DFT results

DFT (r2SCAN) predicts that CuPO₄ (space group I-4, No. 82) has a field gradient Vzz (Cu) of -17.3 ×10²¹ V/m², a field gradient's asymmetry (Cu) of 0.00, a quadrupole coupling size (Cu) of 92.0 MHz, a highest NQR line (Cu) of 46.0 MHz, a field gradient Vzz (P) of 0.30 ×10²¹ V/m² and a field gradient's asymmetry (P) of 0.00.

r2SCAN+U gives CaMn(SO4)2 (space group C2/m) a field gradient Vzz (Ca) of -2.84 ×10²¹ V/m², a field gradient's asymmetry (Ca) of 0.66, a quadrupole coupling size (Ca) of 2.80 MHz, a highest NQR line (Ca) of 0.573 MHz, a field gradient Vzz (Mn) of -3.39 ×10²¹ V/m² and a field gradient's asymmetry (Mn) of 0.38.

DFT (r2SCAN) gives Cs3Ca4F12 (space group Im-3m) a field gradient Vzz (Cs) of 1.99 ×10²¹ V/m², a field gradient's asymmetry (Cs) of 0.00, a quadrupole coupling size (Cs) of 0.165 MHz, a highest NQR line (Cs) of 0.035 MHz, a field gradient Vzz (Ca) of 1.08 ×10²¹ V/m² and a field gradient's asymmetry (Ca) of 0.00.

DFT (r2SCAN) predicts that ScTaC (space group Pmmn, No. 59) has a field gradient Vzz (Sc) of 2.69 ×10²¹ V/m², a field gradient's asymmetry (Sc) of 0.45, a quadrupole coupling size (Sc) of 14.3 MHz, a highest NQR line (Sc) of 3.00 MHz, a field gradient Vzz (Ta) of -29.6 ×10²¹ V/m² and a field gradient's asymmetry (Ta) of 0.13.

r2SCAN+rVV10 gives C8H20I4N2O2Pb (space group C2/c) a field gradient Vzz (O) of -19.0 ×10²¹ V/m², a field gradient's asymmetry (O) of 0.85, a quadrupole coupling size (O) of 11.8 MHz and a highest NQR line (O) of 3.18 MHz.

r2SCAN+rVV10 gives Li₃Mg₅PbSb₃ (space group R3m, No. 160) a field gradient Vzz (Pb) of 3.75 ×10²¹ V/m² and a field gradient's asymmetry (Pb) of 0.00.

r2SCAN+rVV10 predicts that KEu₂I₅ (space group P2₁/c, No. 14) has a field gradient Vzz (K) of -0.77 ×10²¹ V/m², a field gradient's asymmetry (K) of 0.92, a quadrupole coupling size (K) of 1.12 MHz and a highest NQR line (K) of 0.634 MHz.

DFT (r2SCAN) gives NaEuTi₂O₆ (space group Pmn2₁, No. 31) a field gradient Vzz (Na) of 0.68 ×10²¹ V/m², a field gradient's asymmetry (Na) of 0.90, a quadrupole coupling size (Na) of 1.71 MHz, a highest NQR line (Na) of 0.966 MHz, a field gradient Vzz (Ti) of 1.15 ×10²¹ V/m² and a field gradient's asymmetry (Ti) of 0.49.

DFT (r2SCAN) gives Sr3La2PuN6 (space group C2/m) a field gradient Vzz (La) of 16.1 ×10²¹ V/m², a field gradient's asymmetry (La) of 0.38, a quadrupole coupling size (La) of 80.4 MHz and a highest NQR line (La) of 17.0 MHz.

DFT (r2SCAN) predicts that BaCuZnGe2 (space group I-4m2) has a field gradient Vzz (Ba) of 3.07 ×10²¹ V/m², a field gradient's asymmetry (Ba) of 0.00, a quadrupole coupling size (Ba) of 17.5 MHz, a highest NQR line (Ba) of 8.76 MHz, a field gradient Vzz (Cu) of -0.99 ×10²¹ V/m² and a field gradient's asymmetry (Cu) of 0.00.

r2SCAN+rVV10 predicts that BaSbO2I (space group Cmcm) has a field gradient Vzz (Ba) of -3.56 ×10²¹ V/m², a field gradient's asymmetry (Ba) of 0.33, a quadrupole coupling size (Ba) of 20.3 MHz, a highest NQR line (Ba) of 10.3 MHz, a field gradient Vzz (Sb) of -26.1 ×10²¹ V/m² and a field gradient's asymmetry (Sb) of 0.31.

DFT (r2SCAN) predicts that Co₄ZnGa₅ (space group P4/mmm, No. 123) has a field gradient Vzz (Zn) of -1.21 ×10²¹ V/m², a field gradient's asymmetry (Zn) of 0.00, a quadrupole coupling size (Zn) of 3.58 MHz and a highest NQR line (Zn) of 1.07 MHz.